Computed values

1. Bi2GeI2 in R-3m, no. 166, (0001)-plane biaxial strain: +2.4%, cell clamped out of plane: PBE+D3(BJ) average distance from each atom to its closest neighbor 3.089 Å, shortest I–X distance (X in the first shell) 3.283 Å, first-shell I bond distance (max.) 3.283 Å
2. ordered In0.5Ga0.5P in P3m1, no. 156, (0001)-plane biaxial strain: +1.6%, cell clamped out of plane: DFT-PBEsol average distance from each atom to its closest neighbor 2.427 Å, shortest Ga–X distance (X in the first shell) 2.371 Å, first-shell Ga bond distance (max.) 2.449 Å
3. T′-Pr2CuO4 in I4/mmm, +1% biaxial strain in the (001) plane, other dimensions held: DFT-PBE average distance from each atom to its closest neighbor 2.205 Å, shortest Cu–X distance (X in the first shell) 2.005 Å, first-shell Cu bond distance (max.) 2.005 Å
4. rocksalt NTi in Fm-3m, no. 225, +1.6% strain along the [001] axis, no transverse cell relaxation: DFT-PBEsol average distance from each atom to its closest neighbor 2.103 Å, shortest Ti–X distance (X in the first shell) 2.103 Å, first-shell Ti bond distance (max.) 2.137 Å
5. calcium tantalum niobium oxide CaTaNb2O6 in Cm, no. 8, lattice fixed to that of BaTaNb2O6: DFT-PBEsol average distance from each atom to its closest neighbor 1.962 Å, mean distance between the calcium site and the 12 closest atoms 2.829 Å
6. K2AgGaF6 in Fm-3m, on the lattice of K2AgInF6: DFT-PBEsol average distance from each atom to its closest neighbor 2.230 Å
7. silver lead tin sulfide Ag2PbSnS4 in C2/m, no. 12, +1.6% strain along the [100] axis, no transverse cell relaxation: DFT-PBEsol average distance from each atom to its closest neighbor 2.683 Å, shortest Ag–X distance (X in the first shell) 2.648 Å, first-shell Ag bond distance (max.) 2.735 Å
8. GeS, 2D sheet, in-plane strain: +0.5%, biaxial: DFT-PBEsol average distance from each atom to its closest neighbor 2.376 Å, height difference Δz between the highest and lowest atoms 2.421 Å, shortest S–X distance (X in the first shell) 2.376 Å, first-shell S bond distance (max.) 2.510 Å
9. ordered W0.5Mo0.5N in P-6m2, no. 187, (0001)-plane biaxial strain: +2%, cell clamped out of plane: DFT-PBE average distance from each atom to its closest neighbor 2.206 Å, shortest W–X distance (X in the first shell) 2.187 Å, first-shell W bond distance (max.) 2.187 Å
10. gallium scandium oxide GaScO3 in R-3, no. 148, +1.5% strain along the [11-20] axis, no transverse cell relaxation: DFT-PBEsol average distance from each atom to its closest neighbor 1.978 Å, shortest Ga–X distance (X in the first shell) 1.957 Å, first-shell Ga bond distance (max.) 2.106 Å
11. magnesium tin zinc oxide MgSn3Zn2O6 in P3m1, no. 156, lattice fixed to that of MgCd3Zn2O6: DFT-PBE average distance from each atom to its closest neighbor 2.079 Å, mean distance between the tin site and the 4 closest atoms 2.298 Å
12. tantalum selenide TaSe2, 2D sheet: DFT-PBE average distance from each atom to its closest neighbor 2.614 Å, height difference Δz between the highest and lowest atoms 3.354 Å, length of lattice vector a 3.473 Å, mean distance between the selenium site and the 3 closest atoms 2.614 Å
13. Cu2I2Se in Pmmm, no. 47, lattice fixed to that of Cu2SeBr2: rev-vdW-DF2 average distance from each atom to its closest neighbor 2.389 Å, mean distance between the iodine site and the 2 closest atoms 2.486 Å
14. intermetallic ThNi5 in P6/mmm, no. 191, (0001)-plane biaxial strain: +1.5%, cell clamped out of plane: DFT-PBEsol average distance from each atom to its closest neighbor 2.501 Å, shortest Th–X distance (X in the first shell) 2.854 Å, first-shell Th bond distance (max.) 3.159 Å
15. ordered W0.5Mo0.5Se2, 2D sheet, in-plane strain: +2.4%, biaxial: DFT-PBEsol average distance from each atom to its closest neighbor 2.533 Å, height difference Δz between the highest and lowest atoms 3.282 Å, shortest Mo–X distance (X in the first shell) 2.533 Å, first-shell Mo bond distance (max.) 2.539 Å
16. Hf2PtNiGe2 in P-4m2, +2% biaxial strain in the (001) plane, other dimensions held: DFT-PBE average distance from each atom to its closest neighbor 2.614 Å, shortest Pt–X distance (X in the first shell) 2.677 Å, first-shell Pt bond distance (max.) 2.690 Å
17. ILiO6Pb2 in Fm-3m, no. 225, (111)-plane biaxial strain: +3%, cell clamped out of plane: DFT-PBE average distance from each atom to its closest neighbor 2.106 Å, shortest O–X distance (X in the first shell) 1.914 Å, first-shell O bond distance (max.) 2.209 Å
18. ordered SnS1.8Se0.2, 2D sheet, in-plane strain: +3%, biaxial: DFT-PBEsol average distance from each atom to its closest neighbor 2.603 Å, height difference Δz between the highest and lowest atoms 3.108 Å, shortest Se–X distance (X in the first shell) 2.707 Å, first-shell Se bond distance (max.) 2.726 Å
19. La3YFe4O12 in Im-3m, on the lattice of La3YAl4O12: DFT-PBEsol average distance from each atom to its closest neighbor 2.028 Å, mean distance between the iron site and the 6 closest atoms 1.874 Å
20. lithium cobalt chloride Li2CoCl4 in Cmmm, no. 65, (001)-plane biaxial strain: -4.5%, cell clamped out of plane: DFT-PBE average distance from each atom to its closest neighbor 2.427 Å, shortest Co–X distance (X in the first shell) 2.400 Å, first-shell Co bond distance (max.) 2.444 Å
21. ordered Ga0.4Al0.6N in R3m, no. 160, shear strain of +4.5% between the [11-20] and [1-100] directions: DFT-PBEsol average distance from each atom to its closest neighbor 1.896 Å, shortest Al–X distance (X in the first shell) 1.887 Å, first-shell Al bond distance (max.) 1.925 Å
22. BiSb3Se3Te3 in R3m, no. 160, (001)-plane biaxial strain: -2.25%, cell clamped out of plane: r2SCAN+D3(BJ) average distance from each atom to its closest neighbor 2.931 Å, shortest Bi–X distance (X in the first shell) 3.000 Å, first-shell Bi bond distance (max.) 3.054 Å
23. TiCo6Si6 in P6/mmm, on the lattice of TiCo6Ge6: DFT-PBEsol average distance from each atom to its closest neighbor 2.413 Å, average first-shell bond length around the Si site 2.452 Å
24. 19H-SiC in P3m1, +2.25% biaxial strain in the (11-20) plane, other dimensions held: DFT-r2SCAN average distance from each atom to its closest neighbor 1.904 Å, shortest C–X distance (X in the first shell) 1.903 Å, first-shell C bond distance (max.) 1.933 Å